At the ωB97M-V//r²SCAN+rVV10 level, tetrakis(dimethylamido)hafnium adsorbed on a full inhibitor layer of chlorotrimethylsilane (bound by SiMe3Cl + H* → SiC3H9* + HCl; 2.5 per nm²) on amorphous HfO2 with 6.7 OH per nm² (1.19 nm² cell) (remark: not checked against measurements; one patch of a glass that a learned potential made) shows a molecular adsorption energy (negative if bound) of -1.07 eV.
According to rev-vdW-DF2//r²SCAN+rVV10, tricarbonyl(trimethylenemethane)ruthenium adsorbed on a full inhibitor layer of acetic acid (bound by AcOH + OH* → C2H3O2* + H2O; 5.6 per nm²) on model native oxide of Cu: Cu2O(100), bridging OH coverage 5.6 per nm² (1.43 nm² supercell) (remark: not checked against measurements) has a molecular adsorption energy (negative if bound) of -0.37 eV.
According to optB88-vdW//r²SCAN+rVV10, dimethylbis(methylcyclopentadienyl)hafnium adsorbed on methylated amorphous SiO2 (a model of SiOCH), with 2.8 Si-CH3 and 1.4 OH per nm² (1.45 nm² cell) (remark: not checked against measurements; one patch of a glass that a learned potential made; the slab may have a lower form) has a molecular adsorption energy (negative if bound) of -1.02 eV.
At the r²SCAN+rVV10 level, MoO2Cl2 adsorbed on a full inhibitor layer of butylphosphonic acid (bound by BuPO3H2 + OH* → PC4H10O3* + H2O; 3.4 per nm²), less one molecule per cell, on amorphous TiO2 film surface with an areal OH density of 4.1/nm² (1.46 nm² supercell) (remark: not checked against measurements; one patch of a glass that a learned potential made; the reference layer relaxed to a lower form) shows a molecular adsorption energy (negative if bound) of -0.88 eV.
According to rev-vdW-DF2//r²SCAN+rVV10, MoOCl4 adsorbed on a full inhibitor layer of ethanol (bound by EtOH → C2H5O* + ½ H2; 6.7 per nm²) on TiN(100) (clean surface) (1.78 nm² supercell) (remark: not checked against measurements; the adsorbed precursor is ionized, so this holds only at about one per cell) has a molecular adsorption energy (negative if bound) of -1.41 eV.
At the optB88-vdW//r²SCAN+rVV10 level, bis(tert-butylimido)bis(dimethylamido)molybdenum adsorbed on a full inhibitor layer of butylphosphonic acid (bound by BuPO3H2 + OH* → PC4H10O3* + H2O; 5.4 per nm²) on amorphous Al2O3 with 7.2 OH per nm² (1.11 nm² cell) (remark: not checked against measurements; crowded by its periodic images; one patch of a glass that a learned potential made; the reference layer relaxed to a lower form; the slab has a lower form) shows a molecular adsorption energy (negative if bound) of -1.14 eV.
At the r²SCAN+rVV10 level, methoxo(methyl)bis(methylcyclopentadienyl)hafnium adsorbed on a full inhibitor layer of bis(dimethylamino)dimethylsilane (bound by SiMe2(NMe2)2 → SiC6H17N2* + ½ H2; 1.9 per nm²) on bare Ru(0001) surface (1.57 nm² supercell) (remark: not checked against measurements) shows a molecular adsorption energy (negative if bound) of -0.82 eV.
According to rev-vdW-DF2//r²SCAN+rVV10, tetrakis(dimethylamido)hafnium adsorbed on a full inhibitor layer of pyrrole (bound by pyrrole → C4H4N* + ½ H2; 4.0 per nm²), less one molecule per cell, on bare Cu(111) surface (1.48 nm² supercell) (remark: not checked against measurements; the inhibitors move aside, over an unknown barrier) has a molecular adsorption energy (negative if bound) of -0.96 eV.